When S incorporated on the P sublattice in rhombohedral CdPSe3 (R-3, No. 148) (x_S = 12.5%) is calculated with r2SCAN+D3(BJ), the net μ_spin per cell is 0.998 μ_B and the largest single-site spin moment (m_max) is 0.169 μ_B.
When cubic ordered K0.5Li0.5 (Pm-3m, No. 221) is calculated with DFT (r2SCAN), the N(E) within ~0.4 eV of E_F is 0.617 states/eV per atom and the ΔH_mix from the Im-3m end members K and Li is 166.3 meV atom⁻¹.
We ran DFT-PBEsol on an ultrathin sheet of rhombohedral HfSSe (R3m, No. 160) (1L) and found that its IP is 6.65 eV.
We ran DFT (r2SCAN) on β-gallium(III) oxide (100) (12.1 Å thick film) (remark: doubtful: it includes the strain energy of another functional's geometry) and found that its surface formation energy is 0.72 J/m2.
We ran PBEsol+D3(BJ) on a sheet of InGaSeTe (R3m) (1 layer) (remark: doubtful: it includes the strain energy of another functional's geometry) and found that its formation enthalpy is -0.17 eV per atom.
We ran DFT (LDA) on monoclinic Sc4FeCo3Rh4 (P2/m, No. 10) (remark: doubtful: it includes the strain energy of another functional's geometry) and found that its excess enthalpy over a mechanical mixture of Imma ScFeRh and Imma ScCoRh is 7.957 meV atom⁻¹.
We ran DFT (LDA) on an ultrathin sheet of ordered WTe1.25Se0.75 (remark: doubtful) and found that its WF is 4.72 eV.
We ran DFT-PBEsol on cubic Zr3SnC4 (P-43m, No. 215) and found that its formation enthalpy is 0.10 eV per atom.
When a neutral O-site vacancy in orthorhombic LiAg3O2 (Ibam, No. 72) (calculated in a cell of 24 atoms) is calculated with DFT-PBE, the average outward relaxation of the first-neighbor shell around the defect is 0.008 Å and the max. displacement of host atoms is 0.327 Å.
We ran DFT (r2SCAN) on cubic CrW (Pm-3m, No. 221) (remark: doubtful) and found that its mean atomic volume is 13.5 A^3/atom.
When the (100) surface of NiCu2 (Immm) (3.7 Å film) is calculated with DFT (r2SCAN) (remark: doubtful: it includes the strain energy of another functional's geometry), the surface formation energy is 2.08 J/m2.
When a neutral Cd-on-Te antisite in tetragonal ordered CdSe0.5Te0.5 (P-4m2, No. 115) (calculated in a cell of 32 atoms) is calculated with DFT (LDA), the calculated widest band gap in the vicinity of the Fermi level is 0.562 eV and the calculated HOMO-LUMO energy gap ΔE_HL is 0.562 eV.
We ran DFT-PBEsol on cubic zirconium nitride (110) (9.7 Å thick film) and found that its N(E) within ~0.2 eV of E_F is 0.347 states/eV per atom.
When a neutral Ti-site vacancy in thiospinel LiTi2S4 (28-atom supercell, referenced to the pure elements) is calculated with DFT-PBEsol, the ΔE_f is 4.39 eV.
When fcc hafnium (110) (4.7 Å thick film) is calculated with optB86b-vdW (remark: doubtful: it includes the strain energy of another functional's geometry), the surface formation energy is 2.00 J/m2.
We ran DFT (LDA) on an ultrathin sheet of monoclinic MoReS4 (Cc, No. 9) (1L) and found that its N(E) within ~0.2 eV of E_F is 0.591 states/eV per atom.
When Pb2Si2GeC3 (Fmm2) is calculated with DFT-PBEsol, the density ρ is 7.282 g/cm³, the mean nearest-neighbor separation is 2.058 Å, the unit-cell edge length a is 6.524 Å, the b lattice parameter is 7.378 Å, the c is 10.98 Å and the mean separation ⟨d⟩ between germanium and its 4 closest neighbors is 2.520 Å.
When hexagonal NbWS4 (P-6m2, No. 187) is calculated with PBE+D3(BJ) (remark: doubtful), the N(E) within ~0.4 eV of E_F is 0.359 states/eV per atom.
When a neutral O vacancy (next to 1 Ga and 3 Zn) in InGaZnO4 (R3m) (28-atom cell, from the pure elements) is calculated with MACE-MPA-0 (machine-learned potential), the ΔE_f is 4.61 eV.
We ran AM05 on a neutral Nb-on-Ta antisite in orthorhombic ordered Ta0.5Nb0.5C (Pmma, No. 51) (32-atom supercell, referenced to the pure elements) (remark: doubtful: it includes the strain energy of another functional's geometry) and found that its ΔE_f is 0.11 eV.
We ran DFT-PBEsol on the (100) surface of Pb3SSeTe (I4mm) (8.7 Å film) and found that its IP is 4.65 eV.
We ran DFT (LDA) on tetragonal PtNi2 (100) (I4/mmm, No. 139) (4.0 Å thick film) (remark: doubtful: the cell's symmetry or starting geometry may have kept it from a lower structure) and found that its WF is 5.21 eV.
We ran DFT-PBEsol on orthorhombic InGa2As3 (010) (Imm2, No. 44) (12.5 Å thick film) (remark: doubtful: it includes the strain energy of another functional's geometry) and found that its surface formation energy is 0.69 J/m2.
We ran PET-OMat-S (machine-learned potential) on tetragonal Al2PN (P-4m2, No. 115) and found that its G_H is 68.97 GPa, its polycrystalline Young's modulus (Hill) is 173.7 GPa, its excess enthalpy over a mechanical mixture of F-43m AlN and F-43m AlP is 273.6 meV atom⁻¹, its polycrystalline Poisson's ratio ν (Hill average) is 0.259, its polycrystalline longitudinal sound velocity is 8.812 km s⁻¹ and its isotropic aggregate V_S is 5.027 km s⁻¹.